We ran ωB97M-V/SMD//B3LYP-D4 with no outer waters on the aqueous [In(C4H3O4)(OH)(H2O)4]⁺ ion (octahedral, singlet, ligand bound by 1 carboxyl O, protonated at carboxyl O; ligand, in any protonation state: maleate) and found that its WBI(In–O_carboxyl) is 0.37, its Wiberg bond order of the In–hydroxide bond is 0.61, its In–O_w Wiberg bond index (min) is 0.27 and its highest WBI among the In–H2O bonds is 0.30. When [In(C3H6NO2)(H2O)4]²⁺(aq) (octahedral, singlet, ligand bound by 1 amine N and 1 carboxyl O; ligand, in any protonation state: L-alaninate) is calculated with ωB97M-V/SMD//B3LYP-D4 with no outer waters, the WBI(In–O_carboxyl) is 0.40, the Wiberg bond index (WBI) for In–N(amine) is 0.39, the In–O_w Wiberg bond index (min) is 0.30 and the highest WBI among the In–H2O bonds is 0.32.